Simulation summary

We ran r²SCAN+U on Cs3FeI3Br2F (Pc) and found that its highest magnetic moment on any atom is 3.68 μ_B, its magnetization is 0.00 T and its ferromagnetic stabilization energy relative to the lowest competing magnetic order is -5 meV per magnetic atom.
When Sr2Cu2IrO5 (Cmmm) is calculated with r²SCAN, the highest magnetic moment on any atom is 0.51 μ_B, the magnetization is 0.00 T, the abs(P(E_F)) is 0.00 % and the ferromagnetic stabilization energy relative to the lowest competing magnetic order is -82 meV per magnetic atom.
When AgMnFeO4 (P2/m) is calculated with r²SCAN+U (remark: the magnetic order is undecided), the highest magnetic moment on any atom is 3.97 μ_B, the magnetization is 0.25 T and the ferromagnetic stabilization energy relative to the lowest competing magnetic order is -25 meV per magnetic atom.
When PtAu2CrO6 (P41) is calculated with r²SCAN+U (remark: the magnetic order is undecided), the highest magnetic moment on any atom is 2.13 μ_B, the magnetization is 0.20 T, the abs(P(E_F)) is 78 % and the ferromagnetic stabilization energy relative to the lowest competing magnetic order is 1 meV per magnetic atom.
When BaV3Rh5 (Pnma) is calculated with r²SCAN, the highest magnetic moment on any atom is 0.86 μ_B, the magnetization is 0.00 T, the abs(P(E_F)) is 0.00 % and the ferromagnetic stabilization energy relative to the lowest competing magnetic order is -5 meV per magnetic atom.
We ran r²SCAN+rVV10 on Cu4(SO4)Te (P1) (remark: the magnetic order is undecided) and found that its highest magnetic moment on any atom is 0.74 μ_B, its magnetization is 0.00 T, its abs(P(E_F)) is 0.00 % and its ferromagnetic stabilization energy relative to the lowest competing magnetic order is -2 meV per magnetic atom.
When SrFe2ScAsO3 (I4mm) is calculated with r²SCANh, the highest magnetic moment on any atom is 3.24 μ_B, the magnetization is 0.00 T and the ferromagnetic stabilization energy relative to the lowest competing magnetic order is -55 meV per magnetic atom.
When LiAgFe2Te4 (I-4) is calculated with r²SCAN+rVV10, the highest magnetic moment on any atom is 3.42 μ_B, the magnetization is 0.00 T and the ferromagnetic stabilization energy relative to the lowest competing magnetic order is -390 meV per magnetic atom.
When Ni2MoO5 (Cc) is calculated with r²SCAN+U, the highest magnetic moment on any atom is 1.66 μ_B, the magnetization is 0.00 T and the ferromagnetic stabilization energy relative to the lowest competing magnetic order is -11 meV per magnetic atom.
When Fe32AsSe8S23 (Cmm2) is calculated with r²SCAN, the highest magnetic moment on any atom is 3.03 μ_B, the magnetization is 0.00 T and the abs(P(E_F)) is 0.00 %.
We ran r²SCAN+U on Cu3Fe2W2O12 (Pn-3) and found that its highest magnetic moment on any atom is 4.03 μ_B, its magnetization is 0.40 T and its ferromagnetic stabilization energy relative to the lowest competing magnetic order is -46 meV per magnetic atom.
We ran r²SCAN on VCoRuSi (P4/nmm) and found that its highest magnetic moment on any atom is 1.36 μ_B, its magnetization is 0.48 T, its abs(P(E_F)) is 96 % and its ferromagnetic stabilization energy relative to the lowest competing magnetic order is 23 meV per magnetic atom.
When CoFe3In3HfO12 (P63mc) is calculated with r²SCAN+U (remark: the magnetic order is undecided), the highest magnetic moment on any atom is 3.83 μ_B and the magnetization is 0.00 T.
We ran r²SCAN+U on Mn7CrO8 (P42/mmc) and found that its highest magnetic moment on any atom is 3.98 μ_B, its magnetization is 0.00 T and its ferromagnetic stabilization energy relative to the lowest competing magnetic order is -196 meV per magnetic atom.
When Ti2InN (P63/mmc) is calculated with HSE06, the highest magnetic moment on any atom is 0.11 μ_B and the magnetization is 0.07 T.
When CaNF (P-3m1) is calculated with r²SCAN (remark: the magnetic order is undecided), the highest magnetic moment on any atom is 0.07 μ_B, the magnetization is 0.01 T and the abs(P(E_F)) is 13 %.
When PrEuTiO4 (Pc) is calculated with r²SCAN+U (remark: 4f moments left out; the magnetic order is undecided), the highest magnetic moment on any atom is 6.63 μ_B, the magnetization is 0.83 T, the abs(P(E_F)) is 77 % and the ferromagnetic stabilization energy relative to the lowest competing magnetic order is -5 meV per magnetic atom.
We ran r²SCAN+U on Y3MnO6 (R-3) and found that its highest magnetic moment on any atom is 4.29 μ_B, its magnetization is 0.34 T and its ferromagnetic stabilization energy relative to the lowest competing magnetic order is 1 meV per magnetic atom.
We ran r²SCAN on Ga2ReN3 (P63/mmc) and found that its highest magnetic moment on any atom is 0.22 μ_B, its magnetization is 0.00 T and its abs(P(E_F)) is 0.00 %.
We ran r²SCAN on CaVO3 (P21) (remark: the magnetic order is undecided) and found that its highest magnetic moment on any atom is 0.72 μ_B, its magnetization is 0.15 T and its ferromagnetic stabilization energy relative to the lowest competing magnetic order is 0.2 meV per magnetic atom.
We ran r²SCAN on Co2Pd2Zn9 (I-43m) (remark: the magnetic order is undecided) and found that its highest magnetic moment on any atom is 1.96 μ_B, its magnetization is 0.00 T, its abs(P(E_F)) is 0.00 % and its ferromagnetic stabilization energy relative to the lowest competing magnetic order is -1 meV per magnetic atom.
We ran r²SCAN on MgFeGe (Pnnm) and found that its highest magnetic moment on any atom is 2.67 μ_B, its magnetization is 0.00 T, its abs(P(E_F)) is 0.00 % and its ferromagnetic stabilization energy relative to the lowest competing magnetic order is -79.8 meV per magnetic atom.
When U2NiIr3 (P63/mmc) is calculated with r²SCAN, the highest magnetic moment on any atom is 1.88 μ_B, the magnetization is 0.42 T, the abs(P(E_F)) is 25 % and the ferromagnetic stabilization energy relative to the lowest competing magnetic order is 31 meV per magnetic atom.
When Sr2CaSe (P4/nmm) is calculated with PBEsol, the highest magnetic moment on any atom is 0.03 μ_B, the magnetization is 0.03 T and the abs(P(E_F)) is 8 %.
When Ti2NiGe2 (P21/m) is calculated with r²SCAN (remark: the magnetic order is undecided), the highest magnetic moment on any atom is 0.08 μ_B, the magnetization is 0.02 T, the abs(P(E_F)) is 24 % and the ferromagnetic stabilization energy relative to the lowest competing magnetic order is 0.0 meV per magnetic atom.
When Mn4AlSnGe (P4/nmm) is calculated with r²SCAN, the highest magnetic moment on any atom is 3.94 μ_B and the ferromagnetic stabilization energy relative to the lowest competing magnetic order is -77 meV per magnetic atom.
When NaLaFeTcO6 (P21/m) is calculated with r²SCAN+U, the highest magnetic moment on any atom is 3.93 μ_B, the magnetization is 0.04 T, the abs(P(E_F)) is 23 % and the ferromagnetic stabilization energy relative to the lowest competing magnetic order is -146 meV per magnetic atom.
When Mn2MoO6 (P-1) is calculated with HSE06, the highest magnetic moment on any atom is 3.26 μ_B, the magnetization is 0.00 T and the ferromagnetic stabilization energy relative to the lowest competing magnetic order is -52 meV per magnetic atom.
When BaRuF5 (P212121) is calculated with r²SCAN (remark: the magnetic order is undecided), the highest magnetic moment on any atom is 0.62 μ_B, the magnetization is 0.12 T and the ferromagnetic stabilization energy relative to the lowest competing magnetic order is 0.0 meV per magnetic atom.
When Ba2CrRuO6 (P63mc) is calculated with r²SCAN, the highest magnetic moment on any atom is 2.11 μ_B and the magnetization is 0.00 T.
We ran r²SCAN+rVV10 on CuHfSnO5 (P212121) and found that its highest magnetic moment on any atom is 0.63 μ_B, its magnetization is 0.00 T and its ferromagnetic stabilization energy relative to the lowest competing magnetic order is -38 meV per magnetic atom.
When RuWO5 (C2/m) is calculated with r²SCAN+rVV10 (remark: the magnetic order is undecided), the highest magnetic moment on any atom is 0.96 μ_B, the magnetization is 0.04 T and the abs(P(E_F)) is 48 %.